DFT results

When Cu substituting for Ru in Ba3CaRu2O9 in P-3m1 (16.7% Cu) is calculated with DFT-PBEsol (remark: doubtful: the cells may be in different spin or electronic states, so their differences needn't come from the stated change), the density of states within about 0.4 eV of the Fermi level is 0.363 states/eV per atom.

We ran DFT-r2SCAN on BiHfTi in Pnma and found that its calculated band gap is 0.00 eV.

We ran HSEsol on the (110) face of Mg2O3Zn in Cmc2_1 (9.8 Å thick) and found that its calculated band gap is 4.09 eV.

When a neutral H vacancy (site 1 of 2) in BaH4O2Br2 in C2/c (36-atom cell) is calculated with DFT-r2SCAN, the net spin moment of the cell is 1 μB and the largest spin moment on one atom is 0.288 μB.

When a neutral native Mo interstitial in Mo2Se8VW in Pmm2 (24-atom supercell, elemental reference states) is calculated with MACE-MPA-0 (machine-learned potential) (remark: doubtful: it includes the strain energy of another functional's geometry), the defect formation energy is 2.14 eV.

We ran DFT-HSE06 on SnTaW2 in Ama2 (remark: doubtful: it includes the strain energy of another functional's geometry) and found that its energy of formation is 0.14 eV/atom.

We ran DFT-PBEsol on the (001) face of Ca2FeN2 in C2/m (5.6 Å thick) (remark: not the ground state) and found that its net moment is 0.39 μB/atom.

We ran PET-OMat-S (machine-learned potential) on TaMo11Ir4 in P1 (middle pair) and found that its interaction energy of the pair (negative for attraction) is -0.031 eV.

We ran r²SCAN-L on the (101) face of AgMgSc4 in P4/mmm (12.6 Å thick) and found that its density of states within about 0.2 eV of the Fermi level is 1.704 states/eV per atom.

When Cu on the Si site (site 5 of 8) in 24R-carborundum (Cu doping level: 12.5%) is calculated with PBEsol+DMFT, the largest lasting moment of a d shell in the paramagnet is 0.015 μB and the largest instantaneous moment of a d shell is 0.490 μB.

We ran DFT-PBEsol on a neutral O interstitial in LaCr2Si2C in P4/mmm (24-atom cell, from the pure elements) and found that its defect formation energy is -1.73 eV.

When Y8SiAs4S3 in R-3m is calculated with SOGGA, the density of states within about 0.4 eV of the Fermi level is 0.246 states/eV per atom.

We ran SevenNet-l3i5 (machine-learned potential) on the (11-20) face of H2HfTe in R3m (5.3 Å thick) and found that its surface energy is 0.46 J/m2.

We ran DFT-PBEsol on a neutral vacant N site (next to 4 Al) in Al4As3Ga2N3 in P3m1 (36-atom supercell, elemental reference states) and found that its defect formation energy is 3.14 eV.

We ran r²SCAN+rVV10+SOC on the (110) face of Heusler InPd2Ti (4.5 Å thick) and found that its work function is 4.35 eV.

We ran HISS on the (100) face of PdTa8 in I4/mmm (14.4 Å thick) and found that its calculated band gap is 0.00 eV.

When Y substituting for Ir in MoIr3 in P63/mmc (1 in 18) is calculated with vdW-DF3-opt1 (remark: doubtful: it includes the strain energy of another functional's geometry), the substitution energy is 1.50 eV.

When the (100) surface of Cs2SnCl2I2 in I4/mmm (13.8 Å film) is calculated with DFT-HSE06, the mean distance to the nearest neighbour is 3.117 Å, the distance between the film's outermost nuclei is 11.29 Å and the shortest distance between two atoms is 2.648 Å.

We ran PBEsol+SOC on Ra2MnF6 in P-3m1 and found that its largest spin moment on one atom is 4.523 μB and its largest orbital moment on one atom, in size is 0.000 μB.

We ran DFT-HSE06 on Cu on the Au site in Au2InNi in P4/mmm (on 1 of 16 sublattice sites) and found that its density of states within about 0.4 eV of the Fermi level is 0.349 states/eV per atom.

We ran HISS+SOC on the (100) face of CaGa2Pt2 in P4/nmm (8.2 Å thick) and found that its work function is 3.83 eV.

We ran DFT-r2SCAN on neutral antisite Mo on the Co sublattice (site 2 of 2) in Co3MoRu4 in Cmm2 (32-site supercell) (remark: doubtful) and found that its net spin moment of the cell is 13.56 μB.

When a neutral vacant Te site in Ag2GaInTe4 in I-42m (32-atom supercell, elemental reference states) is calculated with r²SCAN+D3(BJ), the defect formation energy is 2.20 eV.

When Pd substituting for Ag (site 3 of 4) in Co3Ag2 in P3m1 (8.33% Pd) is calculated with SCAN+rVV10, the density of states within about 0.4 eV of the Fermi level is 0.708 states/eV per atom, the spin polarisation near the Fermi level is -63.73 %, the net spin moment of the cell is 33.26 μB and the largest spin moment on one atom is 2.030 μB.

When neutral antisite Sr on the Bi sublattice in Bi2O6Sr in P-31m (27-atom supercell, elemental reference states) is calculated with PET-OMat-S (machine-learned potential), the defect formation energy is 2.07 eV.

When the (100) face of Ni4Pt7 in P-1 (13.6 Å thick) is calculated with DFT-PBEsol, the net moment is 0.45 μB/atom.

When Bi2Sb4SeTe8 in Cm is calculated with PBEsol+D3, the mean electron mass is 0.12 m_e.

We ran DFT-PBEsol on the (11-20) surface of Ga3AlPSb3 in P3m1 (6.3 Å film) and found that its surface energy is 0.53 J/m2.

When Co2Cu5Ni in Pmm2 is calculated with r²SCAN+rVV10, the density of states within about 0.4 eV of the Fermi level is 0.618 states/eV per atom, the spin polarisation near the Fermi level is -35.86 % and the largest spin moment on one atom is 1.909 μB.

When a neutral vacant Ti site in Mg2N4TiZr in P2/m (48-site supercell) is calculated with DFT-HSE06, the calculated widest gap near the Fermi level is 1.974 eV and the calculated gap between filled and empty levels is 0.000 eV.

When CoRu2Sc3 in Cmmm is calculated with DFT (LDA) (remark: doubtful: it includes the strain energy of another functional's geometry), the energy of formation is -0.47 eV/atom.

When a (001) film of Au4Ag3In2 (about 8 Å thick (on the ordered crystal's own axes), with Ni for the outermost Ag) is calculated with DFT-PBEsol, the work function is 4.41 eV.